According to r²SCAN, Cs2Rb4Au2O (space group I4/mmm) has a field gradient Vzz (Au) of -6.47 ×10²¹ V/m², a field gradient's asymmetry (Au) of 0.00, a quadrupole coupling size (Au) of 85.6 MHz and a highest NQR line (Au) of 42.8 MHz.
According to r²SCAN, platinum tin antimonide (PtSnSb) (space group P21/c, no. 14) has a field gradient Vzz (Pt) of 16.9 ×10²¹ V/m² and a field gradient's asymmetry (Pt) of 0.56.
At the r²SCAN level, the Ba-Au-In compound BaAuIn6 (space group P4/mmm, no. 123) shows a field gradient Vzz (Au) of 4.43 ×10²¹ V/m² and a field gradient's asymmetry (Au) of 0.00.
At the r²SCAN level, Ca2ScIrO6 (space group P21/c) shows a field gradient Vzz (Ir) of -5.03 ×10²¹ V/m², a field gradient's asymmetry (Ir) of 0.64, a quadrupole coupling size (Ir) of 99.2 MHz and a highest NQR line (Ir) of 52.8 MHz.
At the r²SCAN level, cobalt platinum silicide (Co2PtSi4) (space group R-3m, no. 166) shows a field gradient Vzz (Pt) of -35.7 ×10²¹ V/m² and a field gradient's asymmetry (Pt) of 0.00.
According to r²SCAN, the Ca-Ir-Ga compound CaIrGa (space group Imma, no. 74) has a field gradient Vzz (Ir) of -26.4 ×10²¹ V/m² and a field gradient's asymmetry (Ir) of 0.54.
According to r²SCAN, the Pd-Au-Al compound Pd5Au4Al4 (space group I4/m, no. 87) has a field gradient Vzz (Au) of 4.16 ×10²¹ V/m², a field gradient's asymmetry (Au) of 0.58, a quadrupole coupling size (Au) of 55.0 MHz and a highest NQR line (Au) of 29.0 MHz.
At the r²SCAN level, the La-Au-Al compound LaAu2Al2 (space group I4/mmm, no. 139) shows a field gradient Vzz (Au) of 4.14 ×10²¹ V/m² and a field gradient's asymmetry (Au) of 0.00.
At the r²SCAN level, lanthanum iridium gold antimonide (La2Ir3AuSb4) (space group P-4m2, no. 115) shows a field gradient Vzz (Au) of -9.79 ×10²¹ V/m² and a field gradient's asymmetry (Au) of 0.00.
According to r²SCAN, the Sr-Pt-Ag compound Sr5PtAg2 (space group C2/c, no. 15) has a field gradient Vzz (Pt) of 4.77 ×10²¹ V/m² and a field gradient's asymmetry (Pt) of 0.87.
At the r²SCAN level, CoPdPt2 (space group R-3m) shows a field gradient Vzz (Pt) of 4.56 ×10²¹ V/m² and a field gradient's asymmetry (Pt) of 0.00.
According to r²SCAN, YPt2In5 (space group Immm) has a field gradient Vzz (Pt) of -7.06 ×10²¹ V/m² and a field gradient's asymmetry (Pt) of 0.86.
According to r²SCAN, the Ba-Pd-Ag compound Ba6PdAg (space group R-3, no. 148) has a field gradient Vzz (Ba) of -7.11 ×10²¹ V/m², a field gradient's asymmetry (Ba) of 0.32, a quadrupole coupling size (Ba) of 40.6 MHz, a highest NQR line (Ba) of 20.6 MHz, a field gradient Vzz (Pd) of 0.40 ×10²¹ V/m² and a field gradient's asymmetry (Pd) of 0.00.
At the r²SCAN level, barium ruthenium iridium oxide (Ba20Ru11IrO48) (space group Pm, no. 6) shows a field gradient Vzz (Ir) of 36.5 ×10²¹ V/m², a field gradient's asymmetry (Ir) of 0.00, a quadrupole coupling size (Ir) of 719 MHz and a highest NQR line (Ir) of 360 MHz.
At the r²SCAN level, BaMgIrSi (space group P4/nmm) shows a field gradient Vzz (Ir) of 13.3 ×10²¹ V/m², a field gradient's asymmetry (Ir) of 0.00, a quadrupole coupling size (Ir) of 262 MHz and a highest NQR line (Ir) of 131 MHz.
According to r²SCAN, chromium manganese cobalt nitride (CrMn2CoN) (space group P4/mmm, no. 123) has a field gradient Vzz (N) of -1.84 ×10²¹ V/m², a field gradient's asymmetry (N) of 0.00, a quadrupole coupling size (N) of 0.909 MHz and a highest NQR line (N) of 0.681 MHz.
At the r²SCAN level, the Ba-Pt-Ag compound Ba6PtAg (space group P-31c, no. 163) shows a field gradient Vzz (Ag) of 0.84 ×10²¹ V/m² and a field gradient's asymmetry (Ag) of 0.00.
According to r²SCAN, the Co-Ni-Ir compound Co2Ni3Ir (space group Cmmm, no. 65) has a field gradient Vzz (Ir) of -2.20 ×10²¹ V/m² and a field gradient's asymmetry (Ir) of 0.04.
According to r²SCAN, the Y-Ru-Pt compound Y4Ru3Pt (space group P4/mmm, no. 123) has a field gradient Vzz (Pt) of 2.24 ×10²¹ V/m² and a field gradient's asymmetry (Pt) of 0.00.
At the r2SCAN+U level, iron iridium oxide (FeIrO4) (space group P2/c, no. 13) shows a field gradient Vzz (Ir) of 7.98 ×10²¹ V/m², a field gradient's asymmetry (Ir) of 0.91, a quadrupole coupling size (Ir) of 158 MHz and a highest NQR line (Ir) of 89.0 MHz.
According to r²SCAN, the Fe-Ir-Pt compound Fe3Ir2Pt (space group P4/mmm, no. 123) has a field gradient Vzz (Ir) of 9.83 ×10²¹ V/m², a field gradient's asymmetry (Ir) of 0.00, a quadrupole coupling size (Ir) of 194 MHz, a highest NQR line (Ir) of 97.0 MHz, a field gradient Vzz (Pt) of 8.80 ×10²¹ V/m² and a field gradient's asymmetry (Pt) of 0.00.
According to r²SCAN, the Y-Ir compound Y3Ir2 (space group R-3, no. 148) has a field gradient Vzz (Ir) of -18.1 ×10²¹ V/m², a field gradient's asymmetry (Ir) of 0.84, a quadrupole coupling size (Ir) of 358 MHz and a highest NQR line (Ir) of 199 MHz.
According to r²SCAN, the Ni-Pt compound Ni4Pt (space group I4/m, no. 87) has a field gradient Vzz (Pt) of 1.60 ×10²¹ V/m² and a field gradient's asymmetry (Pt) of 0.00.
According to r²SCAN, the Nd-Pt-Al compound NdPtAl (space group Pnma, no. 62) has a field gradient Vzz (Pt) of 32.5 ×10²¹ V/m², a field gradient's asymmetry (Pt) of 0.26 and a field gradient's asymmetry (Al) of 0.08.
At the r²SCAN level, the Fe-Ir compound Fe3Ir (space group Pmmn, no. 59) shows a field gradient Vzz (Ir) of 7.02 ×10²¹ V/m², a field gradient's asymmetry (Ir) of 0.76, a quadrupole coupling size (Ir) of 138 MHz and a highest NQR line (Ir) of 75.5 MHz.
According to r²SCAN, zirconium platinum silicide (Zr6PtSi2) (space group P-62m, no. 189) has a field gradient Vzz (Pt) of 42.0 ×10²¹ V/m² and a field gradient's asymmetry (Pt) of 0.00.
At the r²SCAN level, the Ca-Pt-Au compound Ca6Pt5Au (space group Immm, no. 71) shows a field gradient Vzz (Au) of 2.58 ×10²¹ V/m², a field gradient's asymmetry (Au) of 0.11, a quadrupole coupling size (Au) of 34.1 MHz and a highest NQR line (Au) of 17.1 MHz.
At the r2SCAN+U+rVV10 level, cesium mercury manganese iodide (CsHg2MnI8) (space group P-1, no. 2) shows a field gradient Vzz (Hg) of -22.3 ×10²¹ V/m² and a field gradient's asymmetry (Hg) of 0.79.
According to r²SCAN, the Y-Pt-Cu-In compound Y3Pt2CuIn3 (space group P-62m, no. 189) has a field gradient Vzz (Pt) of 38.4 ×10²¹ V/m² and a field gradient's asymmetry (Pt) of 0.00.
According to r2SCAN+U, CrGeIrO6 (space group P42nm) has a field gradient Vzz (Cr) of -1.95 ×10²¹ V/m².
According to r²SCAN, the Y-Pt-Au compound Y5Pt2Au2 (space group Cmce, no. 64) has a field gradient Vzz (Pt) of -14.6 ×10²¹ V/m², a field gradient's asymmetry (Pt) of 1, a field gradient Vzz (Au) of -16.5 ×10²¹ V/m², a field gradient's asymmetry (Au) of 0.22, a quadrupole coupling size (Au) of 218 MHz and a highest NQR line (Au) of 110 MHz.
At the r²SCAN level, the Hf-Ir-Al compound Hf2Ir3Al9 (space group Cmcm, no. 63) shows a field gradient Vzz (Hf) of -5.19 ×10²¹ V/m², a quadrupole coupling size (Hf) of 423 MHz and a highest NQR line (Hf) of 90.2 MHz.